DFT results

gaseous Bi(vinyl)3⁺ (doublet, cation of: trivinylbismuth) was studied in ωB97X-D3(BJ), where its Hirshfeld charge q(Bi) equals 0.66 e, its least positive Hirshfeld charge on one vinyl ligand equals 0.10 e, its most positive Hirshfeld charge on one vinyl ligand equals 0.12 e, its spin population (Hirshfeld) of the bismuth atom equals 0.54, its lowest Hirshfeld spin population on one vinyl ligand equals 0.14 and its highest Hirshfeld spin population on one vinyl ligand equals 0.15.

gaseous Bi(SH) (name: (sulfanyl)bismuth) was studied in ωB97X-D3(BJ), where its Hirshfeld charge q(Bi) equals 0.15 e, its Hirshfeld charge q(SH) equals -0.15 e, its spin population (Hirshfeld) of the bismuth atom equals 1.84 and its Hirshfeld spin population on the sulfanyl ligand equals 0.16.